Computed values

Crystal & Space group & Case & Method & Remark & Result \\
\hline
ferroelectric orthorhombic HfO$_{2}$ & - & Au$_{i}$, chemical potentials referenced to the elemental phases & HSE & a lower state may be missing; not checked against measurements & formation energy with the Fermi level at midgap 7.66 eV; equilibrium charge state for a mid-gap Fermi level 1 e; formation energy at the VBM for charge state +4 1.11 eV; formation energy at the VBM for charge state +3 1.27 eV; formation energy at the VBM for charge state +1 4.62 eV; formation energy at the VBM for charge state -1 11.62 eV \\
anatase O$_{2}$Ti & I4$_{1}$/amd & Mn$_{Ti}$, chemical potentials referenced to the elemental phases & r2SCAN with HSE06 band edges & not checked against measurements & formation energy with the Fermi level at midgap 4.24 eV; equilibrium charge state for a mid-gap Fermi level 0.00 e \\
bixbyite In2O3 & Ia-3 & interstitial Ag, with the pure elements as reservoirs & HSE & a lower state may be missing; not checked against measurements & formation energy with the Fermi level at midgap 2.40 eV; equilibrium charge state for a mid-gap Fermi level 1 e; formation energy at the VBM for charge state +3 0.33 eV; formation energy at the VBM for charge state +2 0.50 eV; formation energy at the VBM for charge state +1 1.10 eV \\
α-Al$_{2}$O$_{3}$ & R-3c & Mo$_{Al}$, chemical potentials referenced to the elemental phases & r2SCAN with HSE06 band edges & not checked against measurements & formation energy with the Fermi level at midgap 5.50 eV; equilibrium charge state for a mid-gap Fermi level 0.00 e \\
ZrO2 & P42/nmc & Ce on Zr's site, with the pure elements as reservoirs & HSE & a hybrid suits this metal reservoir poorly; not checked against measurements & formation energy with the Fermi level at midgap -0.03 eV; equilibrium charge state for a mid-gap Fermi level 0.00 e; formation energy at the VBM for charge state +2 -2.63 eV; formation energy at the VBM for charge state 0 -0.03 eV; formation energy at the VBM for charge state -1 3.66 eV \\
2H-S$_{2}$W & P6$_{3}$/mmc & Ru$_{i}$, chemical potentials referenced to the elemental phases & rev-vdW-DF2 with HSE06 band edges & a lower state may be missing; not checked against measurements & formation energy with the Fermi level at midgap 3.37 eV; equilibrium charge state for a mid-gap Fermi level -1 e \\
Zn2SnO4 & P4122 & interstitial Cl, with the pure elements as reservoirs & HSE & a lower state may be missing; not checked against measurements & formation energy with the Fermi level at midgap 3.24 eV; equilibrium charge state for a mid-gap Fermi level 1 e; formation energy at the VBM for charge state +1 1.57 eV; formation energy at the VBM for charge state -1 7.20 eV \\
AlSb & F-43m & interstitial Si, with the pure elements as reservoirs & r2SCAN+rVV10 with HSE06 band edges & a lower state may be missing; not checked against measurements & formation energy with the Fermi level at midgap 3.33 eV; equilibrium charge state for a mid-gap Fermi level 1 e \\
zinc blende GeSi & - & Sr$_{Si}$, chemical potentials referenced to the elemental phases & HSE & not converged with the cell's size; not checked against measurements & formation energy with the Fermi level at midgap 2.83 eV; equilibrium charge state for a mid-gap Fermi level 0.00 e; formation energy at the VBM for charge state +1 2.59 eV; formation energy at the VBM for charge state 0 2.83 eV; formation energy at the VBM for charge state -1 3.46 eV; formation energy at the VBM for charge state -2 4.27 eV \\
zinc blende AsGa & - & Pd$_{Ga}$, chemical potentials referenced to the elemental phases & r2SCAN with HSE06 band edges & a lower state may be missing; not checked against measurements & formation energy with the Fermi level at midgap 1.77 eV; equilibrium charge state for a mid-gap Fermi level 0.00 e \\
beta-Ga$_{2}$O$_{3}$ & C2/m & C$_{i}$, chemical potentials referenced to the elemental phases & HSE & a lower state may be missing; not checked against measurements & formation energy with the Fermi level at midgap 2.58 eV; equilibrium charge state for a mid-gap Fermi level 4 e; formation energy at the VBM for charge state +4 -5.87 eV; formation energy at the VBM for charge state +2 -1.37 eV; formation energy at the VBM for charge state 0 5.46 eV \\
alpha-GeTe & R3m & O$_{Te}$, chemical potentials referenced to the elemental phases & r2SCAN+rVV10 with HSE06 band edges & not checked against measurements & formation energy with the Fermi level at midgap -1.02 eV; equilibrium charge state for a mid-gap Fermi level 0.00 e \\